- TaW$_{2}$, (10-10)-oriented slab, approx. thickness: 8 Å, orientation: {211} (parent cubic basis), substitution: Re for outermost W: PBE avg. NN distance r$_{NN}$ 2.567 Å, thickness excluding van der Waals radii 6.057 Å, minimum distance d$_{min}$ from a substitution site to any atom in the rest of the slab 2.515 Å
- BaSrZrGeO$_{6}$ (F-43m, No. 216), Sr$_{\mathrm{Ba}}^{0}$ center, 40-site supercell: r2SCAN computed largest E$_{g}$ near the Fermi energy 4.689 eV, computed gap between the highest occupied and lowest unoccupied levels 4.689 eV